Computed values

DFT (r2SCAN) predicts that Ca2Fe2O5 (calcium iron oxide) (space group Ima2, no. 46) has a net magnetic moment μ of 0.00 μB/atom.
r2SCAN+rVV10 predicts that CsICl (space group I4/mmm) has a density of 3.74 g/cc, an energy relative to competing phases of 16 meV per atom and a cohesive energy of 2.73 eV/atom.
DFT-PBE gives EuAgP (europium silver phosphide) (space group P6_3/mmc, no. 194) a density of 7.23 g/cc, an energy relative to competing phases of 11 meV per atom, a cohesive energy of 3.44 eV/atom and a DOS(E_F) of 0.29 per eV per atom.
DFT-PBEsol predicts that VCl2 (vanadium chloride) (space group Fd-3m, no. 227) has a bandwidth W of the frontier d manifold of 1.36 eV, a magnitude of the largest tight-binding hopping matrix element of the frontier d bands of 0.209 eV and a variation in orbital energy among the frontier d orbitals of 0.03 eV.
DFT (r2SCAN) predicts that LaCu5Ga3 (space group Cmcm) has an average volume per atom of 16.2 Å³ per atom.
r2SCAN+rVV10 predicts that Mn4CsAsSe3 (space group Amm2, no. 38) has a net magnetic moment μ of 0.00 μB/atom.
hybrid DFT (HSE06) gives LiCrS2 (lithium chromium sulfide) (space group P-3m1, no. 164) a spin-alignment-induced bandgap narrowing in HSE06 of 0.25 eV and a HSE06 energy gap of the FM spin configuration of 2.20 eV.
r2SCAN+rVV10 gives Nb4SiTe4 (space group Pbam) a net magnetic moment μ of 0.00 μB/atom.